Simulation summary

Li5TiP3 (C2/c) | HSE06 hybrid DFT | computed direct gap E_g^dir: 1.53 eV | density: 1.97 g/cc | energy above the convex hull of competing phases: 27 meV/atom
calcite-type SrCO3 | HSE06 hybrid DFT | computed direct gap E_g^dir: 6.64 eV | computed band gap with SOC: 6.50 eV | density: 3.38 g/cc | energy above the convex hull of competing phases: 29 meV/atom [experiment: SrCO3 (strontianite, Pnma): density 3.7 g/cm³]